compound; case; theory; remark; quadrupole coupling C_Q of ¹¹⁵In [MHz]
am-InGaZnO4; "In atom (bonded to 5 O; to 6 O without the defect; 3.43 Å from the defect) at interstitial H (charge -1; as H on metal; nearest metals In at 1.7 Å, Ga at 1.9 Å, Ga at 2.9 Å, In at 3.4 Å and In at 3.5 Å)"; LAK on r2SCAN geometries; "such values missed their lab check, which had only other elements; a learned potential made the glass; usually not the lowest form at this charge"; 233